Simulation summary

* Ga₂O₃ (gallium oxide) in No. 160, neutral vacant O site (site 2 of 3), 35 atoms/cell: GW (G₀W₀@r²SCAN) calculated widest gap near the Fermi level 3.759 eV, calculated gap between filled and empty levels 3.759 eV; vs experiment: Ga2O3 (phase not stated): band gap 4.8 eV (native surface oxide on Ga)
* CsCdZn₃As₃ (cesium cadmium zinc arsenide) in No. 25, neutral Cd self-interstitial, 32 atoms/cell: HSE calculated widest gap near the Fermi level 0.343 eV, calculated gap between filled and empty levels 0.000 eV